First-principles data

1. initially clean Al(111) with 7.3 F atoms added per nm², recoil ejection of AlF from the surface, outward-normal kick to the whole AlF group incl. shared ligands, 7 Al-Al and 1 F-Al bonds to the surface, Al 4.69 Å below the highest atom, 0.83 nm² cell, 0 K, single trajectory at 5.364 eV recoil: r²SCAN molecular dynamics potential energy gained by the system at time 12.7 fs 0.66 eV, potential energy gained by the system at time 23.1 fs 1.37 eV, potential energy gained by the system at time 37.01 fs 2.11 eV, potential energy gained by the system at time 53.89 fs 2.80 eV, potential energy gained by the system at time 74.13 fs 3.37 eV, potential energy gained by the system at time 97.78 fs 3.77 eV
2. bare (111) face of Cu, one impact of a neutral 25 eV Xe atom, target at 0 K, bombarded at normal incidence, line of incidence 0.71 and 1.90 Å from two Cu atoms in the top surface plane, depth zero at the highest host atom, negative on the vacuum side: r²SCAN molecular dynamics (remark: one trajectory, not a mean) potential energy gained by the system at time 1.3 fs -0.05 eV, potential energy gained by the system at time 11.6 fs -0.07 eV, potential energy gained by the system at time 22.3 fs 0.00 eV, potential energy gained by the system at time 33 fs 0.59 eV, potential energy gained by the system at time 44.2 fs 4.51 eV, potential energy gained by the system at time 51.9 fs 9.14 eV
3. clean (100) surface of silicon with buckled dimers in a p(2×2) arrangement, one impact of a neutral 50 eV Xe atom, launched straight down at a 0 K slab, toward a spot 0.1 Å from the highest Si atom, on a line 0.10 Å from a top Si and 1.82 Å from another Si 1.4 Å below the top, depths counted down from the highest host atom, negative values lying above it: r²SCAN molecular dynamics (remark: one trajectory, not a mean) potential energy gained by the system at time 1.3 fs 0.00 eV, potential energy gained by the system at time 8.9 fs 0.13 eV, potential energy gained by the system at time 16.5 fs 0.80 eV, potential energy gained by the system at time 24.2 fs 2.59 eV, potential energy gained by the system at time 32.2 fs 7.74 eV, potential energy gained by the system at time 34 fs 8.47 eV
4. rearranged form of bare β-Si3N4(0001), one impact of a neutral 5 eV O atom, incident along the normal, aimed at a point 0.1 Å from the highest Si atom, on a line that passes 0.10 Å from Si 0.6 Å below the top and 1.66 Å from N at the top, slab at 0 K, depths below the host's highest atom, negative above it: r²SCAN molecular dynamics (remark: the total energy wasn't well conserved; one trajectory, not a mean) potential energy gained by the system at time 54.3 fs 1.18 eV, potential energy gained by the system at time 71.3 fs 1.14 eV, potential energy gained by the system at time 102.8 fs 1.49 eV, potential energy gained by the system at time 124.3 fs 0.54 eV, potential energy gained by the system at time 186.3 fs 0.26 eV, potential energy gained by the system at time 228.4 fs -0.71 eV
5. α-cristobalite SiO2(101) with 4.9 single silanols per nm², after adding 2.5 HF per nm², one impact of a neutral 50 eV Ar atom, incident along the normal, aimed at a point 0.1 Å from the highest Si atom, on a line that passes 0.65 Å from F 0.4 Å above the top and 0.10 Å from Si 1.1 Å below the top, slab at 0 K, depths below the host's highest atom, negative above it: r²SCAN molecular dynamics (remark: the total energy wasn't well conserved; one trajectory, not a mean) potential energy gained by the system at time 26.1 fs 10.31 eV, potential energy gained by the system at time 35.7 fs 16.11 eV, potential energy gained by the system at time 63.4 fs 24.94 eV, potential energy gained by the system at time 105.4 fs 24.23 eV, potential energy gained by the system at time 153.4 fs 20.79 eV, potential energy gained by the system at time 186.4 fs 19.70 eV
6. bare anatase TiO2(101), recoil ejection of O from the surface, kick 25° from the outward normal at a random open azimuth to the outermost O, which has 2 O-Ti bonds to the surface, 1.16 nm² cell at 0 K, single trajectory after a 9.531 eV recoil: r²SCAN molecular dynamics potential energy gained by the system at time 6.16 fs 2.61 eV, potential energy gained by the system at time 12.83 fs 5.47 eV, potential energy gained by the system at time 23.12 fs 6.92 eV, potential energy gained by the system at time 34.39 fs 7.78 eV, potential energy gained by the system at time 51.13 fs 8.16 eV
7. Si0.5Ge0.5(100)-(2×1), with one Cl on each dimer atom, one impact of a neutral 50 eV Ar atom, incident at 75° from the normal, on a line that passes 1.85 Å from Cl 1.9 Å above the top and 1.08 Å from Cl 2.0 Å above the top, slab at 0 K, depths below the host's highest atom, negative above it: r²SCAN molecular dynamics (remark: one trajectory, not a mean) potential energy gained by the system at time 180.9 fs 4.49 eV, potential energy gained by the system at time 223.9 fs 4.25 eV, potential energy gained by the system at time 559.9 fs 2.63 eV
8. free-standing single-layer hexagonal BN, one impact of a neutral 5 eV O atom, at normal incidence, aimed 0.1 Å from the highest B, flight line 0.10 Å from B and 1.38 Å from N, both in the top level, 0 K slab, depth below the top host atom, with heights above it negative: r²SCAN molecular dynamics (remark: the total energy wasn't well conserved; one trajectory, not a mean) potential energy gained by the system at time 1.2 fs -0.03 eV, potential energy gained by the system at time 9.2 fs -0.10 eV, potential energy gained by the system at time 17.3 fs 0.06 eV, potential energy gained by the system at time 26.8 fs 3.10 eV, potential energy gained by the system at time 50.7 fs 1.79 eV, potential energy gained by the system at time 70.4 fs 2.24 eV